NbNiGe (I4/mmm), Ga at the Ge position, 1 in 10 by r2SCAN -> ΔE_sub 0.33 eV
ScGaAl8N10 (C2/m) by r2SCAN+rVV10 -> direction-averaged hole mass m_h (harmonic mean) 0.578 m_0